With r2SCAN+rVV10, we obtain for Tl₄SnS₃ in P2₁/c, no. 14 a magnetization M of 0.00 μ_B/atom.

Calculations on MnCo₂B₄ in Immm, no. 71 with DFT-r2SCAN yield a magnetization M of 0.00 μ_B/atom.

With DFT-r2SCAN, we obtain for MgIn₂Ga in Amm2, no. 38 a magnetization M of 0.00 μ_B/atom.

Calculations on Mg₂Ga₂O₅ in P2/m, no. 10 with DFT-r2SCAN yield a magnetization M of 0.00 μ_B/atom.

Calculations on Fe₄CoPd₆Pt₇ in Amm2, no. 38 with DFT-r2SCAN yield a magnetization M of 1.15 μ_B/atom.

Calculations on Ti2AlN in P63/mmc with DFT-r2SCAN yield a magnetization M of 0.00 μ_B/atom.

With r2SCAN+rVV10, we obtain for AgNiPS₄ in P1̄, no. 2 a magnetization M of 0.00 μ_B/atom.

With r2SCAN+rVV10, we obtain for GaHfSbO₆ in P321, no. 150 a magnetization M of 0.00 μ_B/atom.